First-principles data

1. Sc2Ge2S5, isolated sheet: PBEsol hole effective mass (harmonic mean over directions) 0.965 m_e
2. orthorhombic zinc silicon nitride (Pna21, #33): optB88-vdW hole effective mass (harmonic mean over directions) 1.206 m_e
3. rhombohedral Na2TaNbO6 (R3, #146): r2SCAN (remark: doubtful) hole effective mass (harmonic mean over directions) 3.167 m_e
4. KLaTi2O6 (P4/mmm), +2.4% shear strain between [100] and [001]: LDA (remark: doubtful) hole effective mass (harmonic mean over directions) 1.296 m_e